Computed values

[r2SCAN meta-GGA] InGaZnO₄ in the amorphous state, In atom (bonded to 6 O; to 5 O without the defect; 2.73 Å from the defect) at an O vacancy holding two H (charge 0; as one H on metal and a hydroxyl; the missing O was bonded to 3 In; nearest metals In at 2.0 Å, In at 2.1 Å, In at 2.3 Å, Zn at 3.0 Å and Zn at 3.2 Å) (remark: not checked against measurements; a learned potential made the glass; it may ionize in a larger cell; includes a lasting rearrangement of the glass; with the core hole its sign may differ): initial-state In 1s binding energy relative to the average for indium in the defect-free film = 0.33 eV, In 1s binding energy shift without final-state effects, relative to the same atom in the absence of the defect = 0.18 eV